crystal & symmetry & method & avg. distance from Pt to its 10 NNs [angstrom] \\
\hline
PtPdSi$_2$ & P2$_1$/m & PBE & 2.687 \\